DFT results

Within B3LYP-D4/C-PCM, the aqueous reaction in which the HO$_2$⁻ anion oxidizes the silicon–germanium bond of the SiGe model cluster SiH$_2$F-GeH$_3$ (stepwise oxidative pathway, 1 M etchant, 3 added explicit waters) (remark: this method missed its lab check; another path, with a much lower barrier, may be taken instead; ωB97M-V's barriers for Ge and SiGe are far above those from measured etch rates) is found to have a ΔG at 25 °C from the lower to the upper of the two points defining the ωB97M-V barrier of 22.2 kJ mol⁻¹.
Within B3LYP-D4/C-PCM, the aqueous cleavage of the Si-F bond of Si(OSiH3)3-F (a cluster model of fluorinated SiO2) by OH⁻ (3 further explicit waters, etchant at 1 mol/L, associative path) (remark: this method missed its lab check; rough, as its top isn't a saddle) is found to have a ΔG at 25 °C from the lower to the upper of the two points defining the ωB97M-V barrier of 46.8 kJ mol⁻¹.
Within B3LYP-D4/C-PCM, Si-Si bond cleavage in Si(SiH$_3$)$_2$(OH)-SiH$_3$ (a cluster model of silicon) by NH$_2$O⁻ in aqueous solution (3 additional explicit water molecules, 1 M etchant, associative mechanism) (remark: this method missed its lab check) is found to have a ΔG at 25 °C from the lower to the upper of the two points defining the ωB97M-V barrier of 59.8 kJ mol⁻¹.
the aqueous cleavage of the Si-O bond of Si(OSiH3)2(CH3)-OSiH3 (a cluster model of a low-k organosilicate) by NH3 (3 further explicit waters, etchant at 1 mol/L, associative path) was studied in B3LYP-D4/C-PCM (remark: this method missed its lab check), where its ΔG at 25 °C from the lower to the upper of the two points defining the ωB97M-V barrier equals 135.3 kJ mol⁻¹.
Within B3LYP-D4/C-PCM, the aqueous cleavage of the Sc-N bond of Sc(OH)2(H2O)-NHSc(OH)2(H2O) (a cluster model of ScN) by HF2⁻ (3 further explicit waters, etchant at 1 mol/L, a path on which the metal first binds the new group) (remark: this method missed its lab check; the metal has fewer neighbors than in many solids, so may react far more easily than its film; the metal may hold too few waters; ωB97M-V's barriers on metals are below measured ones; forms with a further bridge, which can be much lower, were left out) is found to have a ΔG at 25 °C from the lower to the upper of the two points defining the ωB97M-V barrier of 46.4 kJ mol⁻¹.
Within B3LYP-D4/C-PCM, the Ge–Si bond-breaking step in the wet etching of SiGe (modeled by the GeH$_2$(SiH$_3$)-SiH$_3$ cluster) by aqueous HO$_2$⁻ with retention of the etchant's O–O bond (direct reaction in 1 M etchant without forming an adduct, 3 extra explicit solvent waters) (remark: this method missed its lab check; rough, as its top isn't a saddle; ωB97M-V's barriers for Ge and SiGe are far above those from measured etch rates) is found to have a ΔG at 25 °C from the lower to the upper of the two points defining the ωB97M-V barrier of 134.6 kJ mol⁻¹.
Within B3LYP-D4/C-PCM, Si-O bond cleavage in Si(OH)$_3$-OB(OH)$_2$ (a borosilicate glass cluster model) by HF with H$_3$O⁺ in aqueous solution (3 extra explicit H2O, [preassociated etchant] = 1 M, associative mechanism) (remark: this method missed its lab check) is found to have a ΔG at 25 °C from the lower to the upper of the two points defining the ωB97M-V barrier of 53.3 kJ mol⁻¹.
OH⁻-induced Si–C bond scission in SiF$_3$–CH$_3$ (low-k OSG cluster model) in aqueous solution (no further explicit waters, etchant at 1 mol/L, associative path) was studied in B3LYP-D4/C-PCM (remark: this method missed its lab check; with so few waters the separated reactants lie too high, so the etchant seems too reactive), where its ΔG at 25 °C from the lower to the upper of the two points defining the ωB97M-V barrier equals 165.3 kJ mol⁻¹.
Ge–H cleavage of GeH(GeH$_3$)$_2$-H by HF$_2$⁻ (germanium cluster model, aqueous) (direct reaction in 1 M etchant without forming an adduct, 3 extra explicit solvent waters) was studied in B3LYP-D4/C-PCM (remark: this method missed its lab check; ωB97M-V's barriers for Ge and SiGe are far above those from measured etch rates), where its ΔG at 25 °C from the lower to the upper of the two points defining the ωB97M-V barrier equals 137.6 kJ mol⁻¹.
aqueous-phase Si–N bond breaking by HCl in silicon nitride modeled by the Si(NHSiH$_3$)$_3$-NH$_2$ cluster (3 extra explicit H2O, [preassociated etchant] = 1 M, associative mechanism) was studied in B3LYP-D4/C-PCM (remark: this method missed its lab check; ωB97M-V's Si-N barriers are far below those from measured etch rates), where its ΔG at 25 °C from the lower to the upper of the two points defining the ωB97M-V barrier equals 77.4 kJ mol⁻¹.
Ga-N bond breaking by HF(aq) in GaN modeled as a Ga(OH)$_2$(H$_2$O)-NH$_2$ cluster (microsolvated by 3 extra waters, 1 mol/L etchant, metal binds the entering ligand first) was studied in B3LYP-D4/C-PCM (remark: this method missed its lab check; the metal has fewer neighbors than in many solids, so may react far more easily than its film; the metal may hold too few waters; ωB97M-V's barriers on metals are below measured ones), where its ΔG at 25 °C from the lower to the upper of the two points defining the ωB97M-V barrier equals 46.9 kJ mol⁻¹.
the aqueous cleavage of the Si-Si bond of Si(OH)-Si across the dimer of a nine-atom cage cut from Si(100) and capped with H (a cluster model of silicon) by HF (3 additional explicit water molecules, 1 M etchant, associative mechanism) was studied in B3LYP-D4/C-PCM (remark: this method missed its lab check), where its ΔG at 25 °C from the lower to the upper of the two points defining the ωB97M-V barrier equals 72.5 kJ mol⁻¹.
the aqueous cleavage of the Si-Si bond of Si(OH)3-SiH3 (a cluster model of silicon) by two HF (3 further explicit waters, etchant at 1 mol/L, its parts already together, associative path) was studied in B3LYP-D4/C-PCM (remark: this method missed its lab check), where its ΔG at 25 °C from the lower to the upper of the two points defining the ωB97M-V barrier equals 97.0 kJ mol⁻¹.
Within B3LYP-D4/C-PCM, the aqueous oxidation of the Si-Si bond of SiF-Si under the dimer of a nine-atom cage cut from Si(100) and capped with H (a cluster model of silicon) by HO2⁻ (stepwise oxidative pathway, 1 M etchant, 3 added explicit waters) (remark: this method missed its lab check) is found to have a ΔG at 25 °C from the lower to the upper of the two points defining the ωB97M-V barrier of 34.6 kJ mol⁻¹.
the SiH$_2$(OH)–OSiH$_3$ + HF reaction in water (Si–O cleavage, cluster model of hydrogen silsesquioxane) (3 additional explicit water molecules, 1 M etchant, associative mechanism) was studied in B3LYP-D4/C-PCM (remark: this method missed its lab check), where its ΔG at 25 °C from the lower to the upper of the two points defining the ωB97M-V barrier equals 55.0 kJ mol⁻¹.
Within B3LYP-D4/C-PCM, the hydrolysis of the Si–F bond in Si(SiH$_3$)$_3$–F (a cluster model of halogen-etched silicon) in aqueous solution (neat H₂O, associative path, 6 added explicit H₂O) (remark: this method missed its lab check) is found to have a ΔG at 25 °C from the lower to the upper of the two points defining the ωB97M-V barrier of 68.2 kJ mol⁻¹.
Si–C bond cleavage in the SiC or SiCO cluster model Si(OH)$_3$-CH$_2$CH$_2$SiH$_3$ by HF$_2$⁻ in aqueous solution (direct reaction in 1 M etchant without forming an adduct, 3 extra explicit solvent waters) was studied in B3LYP-D4/C-PCM (remark: this method missed its lab check), where its ΔG at 25 °C from the lower to the upper of the two points defining the ωB97M-V barrier equals 184.8 kJ mol⁻¹.
Within B3LYP-D4/C-PCM, the aqueous cleavage of the B-O bond of [B(OH)F2-OSiH3]⁻ (a cluster model of borosilicate glass) by HF with H3O⁺ (3 further explicit waters, etchant at 1 mol/L, its parts already together, dissociative path) (remark: this method missed its lab check) is found to have a ΔG at 25 °C from the lower to the upper of the two points defining the ωB97M-V barrier of 46.7 kJ mol⁻¹.
the aqueous cleavage of the Si-N bond of Si(OH)3-NHSiH3 (a cluster model of silicon nitride) by F⁻ (no further explicit waters, etchant at 1 mol/L, associative path) was studied in B3LYP-D4/C-PCM (remark: this method missed its lab check; with so few waters the separated reactants lie too high, so the etchant seems too reactive; ωB97M-V's Si-N barriers are far below those from measured etch rates), where its ΔG at 25 °C from the lower to the upper of the two points defining the ωB97M-V barrier equals 79.3 kJ mol⁻¹.
the cleavage of the Si–Si bond in the Si cluster model SiH$_2$(OH)-SiF$_3$ by aqueous F⁻ (3 additional explicit water molecules, 1 M etchant, associative mechanism) was studied in B3LYP-D4/C-PCM (remark: this method missed its lab check), where its ΔG at 25 °C from the lower to the upper of the two points defining the ωB97M-V barrier equals 34.0 kJ mol⁻¹.
the cleavage of the B–O bond in the borosilicate glass model cluster BF$_2$-OSi(OH)$_3$ by aqueous H$_3$PO$_4$ (3 additional explicit water molecules, 1 M etchant, associative mechanism) was studied in B3LYP-D4/C-PCM (remark: this method missed its lab check; rough, as its top isn't a saddle), where its ΔG at 25 °C from the lower to the upper of the two points defining the ωB97M-V barrier equals 75.7 kJ mol⁻¹.
Within B3LYP-D4/C-PCM, the NH$_3$-promoted aqueous hydrolysis of the Si-Si bond of Si(SiH$_3$)F$_2$-SiH$_3$ (Si cluster model) (3 additional explicit water molecules, 1 M etchant, associative mechanism) (remark: this method missed its lab check) is found to have a ΔG at 25 °C from the lower to the upper of the two points defining the ωB97M-V barrier of 57.0 kJ mol⁻¹.
Within B3LYP-D4/C-PCM, Si-O hydrolysis aided by F⁻ (aqueous, SiO$_2$ modeled as the cluster Si(OH)$_2$F-OSi(OH)$_3$) (3 additional explicit water molecules, 1 M etchant, associative mechanism) (remark: this method missed its lab check) is found to have a ΔG at 25 °C from the lower to the upper of the two points defining the ωB97M-V barrier of 74.1 kJ mol⁻¹.
the aqueous oxidation of the Si-Si bond of Si(OH)F-Si on an edge of a ten-atom cage cut from silicon and capped with H, as on a (100) face (a cluster model of silicon) by peracetic acid (stepwise oxidative pathway, 1 M etchant, 3 added explicit waters) was studied in B3LYP-D4/C-PCM (remark: this method missed its lab check), where its ΔG at 25 °C from the lower to the upper of the two points defining the ωB97M-V barrier equals 62.9 kJ mol⁻¹.
aqueous-phase rupture of the Zr–N linkage in Zr(OH)$_3$-NHZr(OH)$_3$, a molecular model of surface-oxidised zirconium nitride, by water alone (hydrolytic cleavage in neat water with 3 additional explicit waters) was studied in B3LYP-D4/C-PCM (remark: this method missed its lab check; rough, as its top isn't a saddle; the metal has fewer neighbors than in many solids, so may react far more easily than its film; the metal may hold too few waters; ωB97M-V's barriers on metals are below measured ones; forms with a further bridge, which can be much lower, were left out), where its ΔG at 25 °C from the lower to the upper of the two points defining the ωB97M-V barrier equals 37.1 kJ mol⁻¹.
Within B3LYP-D4/C-PCM, H$_3$PO$_4$-mediated Si–O bond hydrolysis in Si(OSiH$_3$)$_3$–OH (SiO$_2$ cluster model) in water (3 additional explicit water molecules, 1 M etchant, associative mechanism) (remark: this method missed its lab check) is found to have a ΔG at 25 °C from the lower to the upper of the two points defining the ωB97M-V barrier of 81.1 kJ mol⁻¹.
Si–O bond scission in Si(OH)$_2$F-OSiH$_3$, a molecular model of SiO$_2$, via acidic hydrolysis with H$_3$O⁺ in water (4 additional explicit water molecules, 1 M etchant, associative mechanism) was studied in B3LYP-D4/C-PCM (remark: this method missed its lab check; probably too high, as the hydronium must stay beside the bond), where its ΔG at 25 °C from the lower to the upper of the two points defining the ωB97M-V barrier equals 73.6 kJ mol⁻¹.
Within B3LYP-D4/C-PCM, SiGe oxide etching by HF$_2$⁻(aq) (cluster Ge(OH)$_3$-OSiH$_3$, Ge-O bond broken) (3 additional explicit water molecules, 1 M etchant, associative mechanism) (remark: this method missed its lab check) is found to have a ΔG at 25 °C from the lower to the upper of the two points defining the ωB97M-V barrier of 36.5 kJ mol⁻¹.
the aqueous cleavage of the Ge-O bond of Ge(OH)3-OGe(OH)3 (a cluster model of GeO2) by F⁻ (3 further explicit waters, etchant at 1 mol/L, associative path) was studied in B3LYP-D4/C-PCM (remark: this method missed its lab check), where its ΔG at 25 °C from the lower to the upper of the two points defining the ωB97M-V barrier equals 51.1 kJ mol⁻¹.
aqueous Si–N bond cleavage by HF at a Si(NH$_2$)-NH corner site of the Si$_4$(NH)$_6$ cage model of silicon nitride (other corners H-terminated) (direct reaction in 1 M etchant without forming an adduct, 3 extra explicit solvent waters) was studied in B3LYP-D4/C-PCM (remark: this method missed its lab check; ωB97M-V's Si-N barriers are far below those from measured etch rates), where its ΔG at 25 °C from the lower to the upper of the two points defining the ωB97M-V barrier equals 2.0 kJ mol⁻¹.
Si–N bond cleavage in the silicon nitride cluster model Si(NH$_2$)$_2$F-NHSiH$_3$ by HF with acetic acid in aqueous solution (3 extra explicit H2O, [preassociated etchant] = 1 M, associative mechanism) was studied in B3LYP-D4/C-PCM (remark: this method missed its lab check; probably overstates the barrier, as another protonated group would leave first; ωB97M-V's Si-N barriers are far below those from measured etch rates), where its ΔG at 25 °C from the lower to the upper of the two points defining the ωB97M-V barrier equals 34.1 kJ mol⁻¹.
the aqueous-phase reaction in which H$_2$O$_2$ oxidizes the Ge-H bond of a GeH(SiH$_3$)(OH)-H cluster used to model SiGe (one-step oxidation, [etchant] = 1 M, 3 extra explicit H2O) was studied in B3LYP-D4/C-PCM (remark: this method missed its lab check; B3LYP-D4 and ωB97M-V disagree, so the saddle may be misplaced; ωB97M-V's barriers for Ge and SiGe are far above those from measured etch rates), where its ΔG at 25 °C from the lower to the upper of the two points defining the ωB97M-V barrier equals 114.3 kJ mol⁻¹.